Calculated properties

At the HSE06 hybrid DFT level, Mg₂ScGe (P4/mmm, tetragonal) shows a θ_D^el of 466.9 K.